Simulation summary

Q: What does r2SCAN+D3(BJ)+SOC give for a Pt dopant on a Sn site (Pt_Sn) in D019 SnTi3 (1 in 6)?
A: The DOS near EF (about ±0.4 eV) is 1.076 states/eV per atom.

Q: What does DFT (r2SCAN) give for a (001) slab of gallium phosphide (GaP) (space group P42/mnm) (7.7 Å film)?
A: The surface energy per unit area is 0.8 J/m2.
Measurements on GaP (F-43m) find a surface energy of 2.6 J/m² (single crystal, (100) face, indentation bend fracture).

Task: estimate the r2SCAN-L result for Ag2Al7Ca3 (space group R-3m).
Answer: DOS near EF (about ±0.4 eV) 0.386 states/eV per atom

Q: What does r2SCAN+SOC give for a neutral Sr monovacancy (V_Sr) (next to 4 Ba, 6 Ca and 2 Sr) in Ba3Ca8Sr3 (space group P-1) (28-atom cell, from the pure elements) (remark: doubtful: it includes the strain energy of another functional's geometry)?
A: The energy of formation is 0.9 eV.

Task: estimate the DFT-PBEsol result for a (001) slab of chromium(II) bromide (CrBr2) (space group P42/mnm) (5.6 Å film).
Answer: surface energy per unit area 0.4 J/m2

Q: What does hybrid DFT (HSE06) give for Ba3Ga3Mn3PdPt2 (space group Cm)?
A: The theoretical energy band gap is 0.0 eV.

Q: What does PBE0 give for a neutral O vacancy (site 3 of 3) in Hf3VO8 (space group C2/m) (36-atom cell)?
A: The theoretical HOMO-LUMO energy gap ΔEHL is 2.584 eV, the total spin moment ms of the cell is 5 Bohr magnetons and the maximum local spin moment is 1.622 Bohr magnetons.

Q: What does AM05 give for a (100) slab of Ge2MgSrZn (space group I-4m2) (6.6 Å film) (remark: doubtful)?
A: The DOS near EF (about ±0.2 eV) is 0.435 states/eV per atom.

Q: What does DFT-PBEsol give for a (11-20) slab of AuY3Zn2 (space group P-3m1) (12.5 Å film)?
A: The surface energy per unit area is 1.1 J/m2.

Q: What does DFT-PBEsol give for a neutral Ga-on-Al antisite defect (Ga_Al) (4-fold site) in Al3Au4GaSr2 (space group P-4m2) (30-atom cell)?
A: The DOS near EF (about ±0.4 eV) is 0.447 states/eV per atom.

Task: estimate the DFT (r2SCAN) result for a Na dopant on a Sr site (Na_Sr) (4-fold site) in strontium hafnate (SrHfO3) (space group Cmcm) (25% Na).
Answer: total spin moment ms of the cell 1 Bohr magnetons and maximum local spin moment 0.141 Bohr magnetons

Q: What does DFT (r2SCAN) give for a (10-10) slab of Mn5Rh (space group P-62m) (15.1 Å film) (remark: doubtful: it includes the strain energy of another functional's geometry)?
A: The surface energy per unit area is 3.3 J/m2.